Computed values

lanthanum in place of an titanium atom in amorphous TiN, avg. over sites / DFT (r2SCAN) (remark: a learned potential made the glass) / net atomic charge of La from Bader analysis: 1.67 e / volume of the Bader basin of La: 18.1 Å3 / magnetic moment on La: 0.0 μB / NN distance around La: 2.31 Å